DFT results

Crystal & Symmetry & System & Method & Remark & Result \\
\hline
CsHgBiBr3Cl3 & P1 & - & r2SCAN+D4 & doubtful: it includes the strain energy of another functional's geometry & formation enthalpy -1.26 eV atom⁻¹ \\
Zr2PdAu & P4/mmm, no. 123 & - & DFT (r2SCAN) & - & density of electronic states g(E) within roughly 0.2 eV on either side of the Fermi level 0.958 states/eV per atom; Fermi-surface average of v_F 5.300 10⁵ m/s; elastic tensor component C11 162.1 GPa; elastic tensor component C12 96.86 GPa; elastic tensor component C13 141.2 GPa; elastic tensor component C33 203.7 GPa \\
Lu2AgSn & Fm-3m, no. 225 & - & hybrid DFT (HSE06) & - & calculated E_g 0.00 eV \\
Mg3Pd2PtGa3 & P-62m, no. 189 & - & DFT (r2SCAN) & - & density of electronic states g(E) within roughly 0.2 eV on either side of the Fermi level 0.381 states/eV per atom \\
AgHg2InSe4 & I-42m, no. 121 & -3% biaxial strain in the (001) plane & PET-MAD-S 1.6 (machine-learned potential) & without LO-TO splitting & ω_max(Γ) 199 cm⁻¹ \\
In4NAs2P & P3m1, no. 156 & - & BEEF-vdW & - & formation enthalpy 0.02 eV atom⁻¹ \\
δ-AuSn & - & - & DFT-LDA & without LO-TO splitting & ω_max(Γ) 169 cm⁻¹ \\
SnSeS4 & P2/m & at 8 GPa & r2SCAN+rVV10 & - & cell volume per atom 19.1 Å³ per atom \\